With r2SCAN+rVV10 on rescaled r2SCAN geometries, we obtain for F trapped at a vacancy of Si in VSi2 (P6222) (remark: not checked against measurements) a log10 of the vacancy concentration per host atom required to trap 50% of the F at 100 °C of -43.4, a log10 of the vacancy concentration per host atom required to trap 50% of the F at 400 °C of -24.3 and a log10 of the vacancy concentration per host atom required to trap 50% of the F at 800 °C of -15.5.
With RPBE on rescaled r2SCAN geometries, we obtain for F bound to the Al vacancy in Al3Ni2 (No. 164) (energetically most favorable Al site) (remark: not checked against measurements; includes the vacancy's move to another kind of site) a log10 of the vacancy concentration per host atom required to trap 50% of the F at 100 °C of -9.6, a log10 of the vacancy concentration per host atom required to trap 50% of the F at 400 °C of -5.6 and a log10 of the vacancy concentration per host atom required to trap 50% of the F at 800 °C of -3.8.
With PBEsol on rescaled r2SCAN geometries, we obtain for F bound to the W vacancy in WC (No. 187) (remark: not checked against measurements) a log10 of the vacancy concentration per host atom required to trap 50% of the F at 100 °C of -51.6, a log10 of the vacancy concentration per host atom required to trap 50% of the F at 400 °C of -29.1 and a log10 of the vacancy concentration per host atom required to trap 50% of the F at 800 °C of -18.6.